## tetragonal hafnia, Pd at the Hf position
DFT-r2SCAN results
remark: this charge state isn't settled
nearest-neighbour Pd–O distance, charge state +4: 1.94 Å
Δr(Pd) from the lattice site, q = +4: 0.34 Å
nearest-neighbour Pd–O distance, charge state +3: 1.94 Å
Δr(Pd) from the lattice site, q = +3: 0.29 Å
nearest-neighbour Pd–O distance, charge state -1: 1.97 Å
Δr(Pd) from the lattice site, q = -1: 0.32 Å

## α-quartz SiO2 (space group P3221), Pd on Si's site
DFT-r2SCAN results
remark: this charge state isn't settled
nearest-neighbour Pd–O distance, charge state +1: 1.86 Å
Δr(Pd) from the lattice site, q = +1: 0.17 Å
nearest-neighbour Pd–O distance, charge state -2: 2.04 Å
Δr(Pd) from the lattice site, q = -2: 0.64 Å

## anatase TiO2 (space group I41/amd), interstitial Pd
DFT-HSE06 results
nearest-neighbour Pd–O distance, charge state +4: 1.94 Å
nearest-neighbour Pd–O distance, charge state +2: 1.99 Å
nearest-neighbour Pd–O distance, charge state +1: 2.12 Å
nearest-neighbour Pd–O distance, charge state 0: 2.09 Å